{"formula": "PbCuPt2", "sg": "Fm-3m, no. 225", "xc": "PET-MAD-S 1.6 (machine-learned potential)", "lowest q = 0 optical phonon frequency ν_opt (minus sign if imaginary) [cm⁻¹]": 58.06}
{"formula": "FeCuLi4O4", "sg": "P2/m, no. 10", "xc": "MACE-MPA-0 (machine-learned potential)", "atomic volume [A^3/atom]": 10}
{"formula": "Mo2W2Nb3", "sg": "Fmm2, no. 42", "case": "under biaxial strain of +0.75% in the (001) plane", "xc": "r2SCAN meta-GGA", "mean density of states in a window of roughly ±0.2 eV centred on E_F [states/eV per atom]": 0.653, "energy relative to the unstrained structure [meV/atom]": 1.590, "average in-plane normal stress (+ tensile, − compressive) [GPa]": 2.250}
{"formula": "AuCu3-type MgPd3", "xc": "DFT (PBE)", "mean density of states in a window of roughly ±0.2 eV centred on E_F [states/eV per atom]": 0.952, "mean Fermi velocity ⟨v_F⟩ [10⁵ m/s]": 3.170}